Computed values

4H-SiC, Ga–F defect pair (Ga<sub>Si</sub>–F<sub>C</sub>), 4H polytype, charge +1, spin 1/2, on the hexagonal site of Si and the quasi-cubic site of C, about C1 symmetry, nucleus: Si with 4 C at 1.88 to 1.89 Å, 2.91 Å from the atom with the most spin / DFT-HSE06 (remark: this charge is never the stable one; the isotropic part lacks core polarization) / ²⁹Si principal hyperfine coupling constant (smallest in magnitude): -29.8 MHz / ²⁹Si principal hyperfine coupling constant (intermediate in magnitude): -31.0 MHz / largest-magnitude principal value of the ²⁹Si hyperfine tensor: -36.6 MHz